DFT results

Task: estimate the hybrid DFT (HSE06) result for CsCl-type MgO.
Answer: mean electron mass 0.30 m_e

In experiments on Cd2SnO4 (phase not stated), the electron mass is 0.25 m_e (film, degenerate n-type, highest value among samples, infrared plasma reflectivity).
Task: estimate the r2SCAN+D3(BJ) result for Cd2SnO4 (space group Fddd).
Answer: mean electron mass 0.18 m_e